Simulation summary

1. hexagonal ruthenium metal (space group P6₃/mmc, no. 194), pair of off-center substitutional Cl atoms on Ru sites, 96-site cell, d = 4.21 Å (sites 4.27 Å apart), no host neighbours in common, CN(Cl–Ru) = 3 for each Cl: r²SCAN (remark: this method missed its lab check on indium's pairs in Cu and Ag; may include binding to the vacancy beside Cl) Eb (positive if bound) 0.050 eV